At the r2SCAN meta-GGA level, an O atom (bonded to 1 In and 2 Zn; 3.70 Å from the defect) at an O vacancy holding one H (charge -1; as H on metal; the missing O was bonded to 2 In, 1 Ga and 1 Zn; nearest metals In at 1.8 Å, Zn at 1.9 Å, Ga at 2.3 Å, In at 2.6 Å and Zn at 3.0 Å) in InGaZnO4 (amorphous) (remark: such values missed their lab check; a learned potential made the glass; it may ionize in a larger cell; metals trap two of the electrons, and in HSE06 such forms are almost never as stable as charge +1) shows a ¹⁷O NMR quadrupolar coupling parameter C_Q of 2.65 MHz and an EFG asymmetry parameter η of 0.59. According to TASK on r²SCAN geometries, Ge (Fd-3m) with O on 0.781% of the Ge sites (3.4×10²⁰ cm⁻³) (periodic array of neutral dopants, at the undoped r2SCAN lattice, site symmetry mm2, no spin-orbit coupling, conduction band edge taken at L) (remark: not checked against measurements; another form is close in energy, and other methods may prefer it; its carriers are neither clearly free nor bound; the valence band edge is ill-defined) has a calculated centre of gravity of the impurity band in the band gap above the top of the valence band of 0.21 eV, a calculated onset of the in-gap impurity band (VBM set to zero) of -0.04 eV, a calculated upper edge of the in-gap impurity band relative to the VBM of 0.46 eV, a fractional occupation of the impurity band in the band gap of 3 %, a dopant (O) contribution to the in-gap defect band of 3 % and a weight of the in-gap impurity band on the neighbors of O of 37 %. According to rev-vdW-DF2//r²SCAN+rVV10, the etch step (*N)3SiF + HF(g) → (*N)2SiF2 + *NH (HF breaking the Si-N back bond) on β-Si3N4(10-10) (NH2: 4.5 nm⁻², NH: 4.5 nm⁻²) (1.32 nm² cell) (remark: not checked against measurements) has a reactant adsorption energy (negative if bound) of -0.92 eV, a product energy minus the sum of the isolated reactant energies of -0.36 eV and a reaction energy from separated reactants to product at the most favorable site found of -0.61 eV. According to r²SCAN on HSE06 geometries, C on B's site next to Si on B's site in h-BN (P63/mmc) (at the measured lattice, charge +1, spin 1/2, about C1 symmetry) has a total spin population on the B atoms of 0.08 electrons, a total spin population on the C atoms of 0.04 electrons, a total spin population on the N atoms of 0.31 electrons and a total spin population on the Si atoms of 0.57 electrons. At the HSE06 ΔSCF level, an Al atom (bonded to 5 O at 1.81 to 1.98 Å; 2.3 Å from the defect's centre; 2.2 Å into the amorphous Al2O3 from the interface at the Ga face (0001) of GaN) at an O vacancy (charge +2; 1.1 Å into the amorphous Al2O3 from the interface at the Ga face (0001) of GaN) in a stack of Al2O3 on GaN(0001) (remark: atoms' shifts narrowly missed their lab check; one small model of the interface; the glass has partly ordered; includes a wider rearrangement of the stack; the frozen core made Al's shifts 12% off in test molecules) shows an Al 2p BE shift vs. the same atom without the defect of 0.56 eV. At the binary-encounter-Bethe (BEB) theory on Hartree-Fock orbitals with an ωB97M-V threshold level, gaseous AlO(OH) (name: hydroxooxoaluminium) (remark: this method missed its lab check) shows a total electron-impact ionization cross section at the peak of 6.43 Å². At the optB88-vdW//rev-vdW-DF2 level, the reaction SiCl* → Cl* + Si* on Ru/Si-terminated CsCl-type RuSi(110) precovered with 6.2 P per nm² (0.97 nm² cell) (remark: the same calculation in rev-vdW-DF2 missed its lab check on clean surfaces' barriers; the barrier may be too high, as the path starts above the reactants' lowest state; the surface itself rearranges) shows an Ea from the adsorbed reactant of 0.58 eV and a ΔΔE_TS (covered − clean, each vs. gas phase) of 0.19 eV. At the ωB97M-V//r²SCAN+rVV10 level, the reaction Sn* + 4 F* + 3 Ga(NMe2)3(g) → Sn vacancy + SnF(NMe2)3(g) + 3 GaF(NMe2)2(g) at a top Sn atom (originally bonded to 6 F) on SnF4(001) slab (1.65 nm² cell) (remark: r2SCAN+rVV10 missed its lab check on which materials etch) shows a ΔE_overall per atom removed of 3.59 eV. At the DFT (PBEsol) level, tin diffusion along the Σ11 (113)[1-10] symmetric tilt grain boundary in face-centered cubic rhodium (remark: the same calculation in r2SCAN missed its lab check) shows a segregation energy relative to the most stable site in bulk Rh (negative = favourable) of -0.32 eV. At the r2SCAN meta-GGA level, an O atom (bonded to 2 In and 2 Zn; 3.25 Å from the defect) at an O vacancy holding one H (charge +1; as H on metal; the missing O was bonded to 1 In, 1 Ga and 1 Zn; nearest metals Ga at 1.7 Å, Zn at 1.8 Å, In at 2.3 Å, Zn at 3.4 Å and In at 3.5 Å) in In-Ga-Zn oxide (amorphous, 5:1:3 metal atomic ratio) (remark: such values missed their lab check; a learned potential made the glass) shows a ¹⁷O NMR quadrupolar coupling parameter C_Q of -1.51 MHz and an EFG asymmetry parameter η of 0.35. According to HSE06-D3(BJ) on r²SCAN+rVV10 geometries, Br (one atom) on suspended graphene with a 21.8° tilt boundary of pentagons and heptagons (remark: r2SCAN+rVV10 missed the one such barrier measured; bonds of the sheet break open; a lower site may be missing; the atom probably desorbs more easily than it passes; partly strain, at r2SCAN+rVV10's lattice constant) has a permeation barrier across the sheet relative to the landing site of 11.02 eV. According to HSE06 hybrid DFT, the Cd_Ga-P_N associate in wurtzite GaN (charge 0, spin 1/2, about Cs symmetry, nucleus: Ga with 4 N at 1.93 to 1.95 Å, 4.91 Å from the atom with the most spin, mean of 2 alike) (remark: the isotropic part lacks core polarization) has an isotropic hf interaction constant a of ⁶⁹Ga of 8.63 MHz and a dipolar hyperfine coupling T(⁶⁹Ga) (A∥ = A_iso + 2T) of 2.17 MHz.